With HSE06 hybrid DFT, we obtain for an In-on-Pd substitution (InPd) in orthorhombic PdSi (1/16 substitution) (remark: doubtful: it includes the strain energy of another functional's geometry) a substitution energy of 3.47 eV.
With HSE06 hybrid DFT, we obtain for Ni substituting for Al in RuAl2 (I4/mmm) (1 in 18) (remark: doubtful: it includes the strain energy of another functional's geometry) a substitution energy of 1.65 eV.
With DFT-LDA, we obtain for Al substituting for Ge in Zr5SnGe2 (Fmmm) (1 in 8) (remark: doubtful: it includes the strain energy of another functional's geometry) a substitution energy of 1.18 eV.
With SevenNet-0 (machine-learned potential), we obtain for a Bi-on-Nb substitution (BiNb) in fergusonite LuNbO₄ (C2/c, No. 15) (1/4 substitution) a substitution energy of 6.82 eV.
With PET-OMat-S (machine-learned potential), we obtain for a Li-on-Cu substitution (LiCu) (4-fold site) in Sr₂AgCu₃As₄ (C222, No. 21) (1/9 substitution) a substitution energy of -1.16 eV.
Calculations on a Ru-on-Co substitution (RuCo) in C15 NbCo₂ (Fd-3m, No. 227) (1/16 substitution) with r2SCAN+rVV10 yield a substitution energy of -0.06 eV.
With GGA-PBEsol, we obtain for a Ga-on-Hg substitution (GaHg) (2-fold site) in Hg₂OCl (P-1, No. 2) (1/16 substitution) a substitution energy of -1.20 eV.
With r2SCAN meta-GGA, we obtain for a Sb-on-Te substitution (SbTe) in K₃TaSeTe₃ (R3m, No. 160) (1/12 substitution) a substitution energy of 2.20 eV.
Calculations on Zr substituting for W in V6WGe (Pm-3) (1 in 4) with r2SCAN+rVV10 yield a substitution energy of 1.24 eV.
With PET-OMat-S (machine-learned potential), we obtain for Pb substituting for Sr in infinite-layer SrCuO2 (P4/mmm) (1 in 8) a substitution energy of 4.01 eV.
With MACE-MPA-0 (machine-learned potential), we obtain for a Pb-on-Ti substitution (PbTi) in Ti₃AlC (R-3m, No. 166) (1/21 substitution) a substitution energy of 3.90 eV.
Calculations on a Sb-on-Se substitution (SbSe) (site 6 of 6) in TiMo₂Se₆ (P3m1, No. 156) (1/24 substitution) with rVV10 yield a substitution energy of 1.74 eV.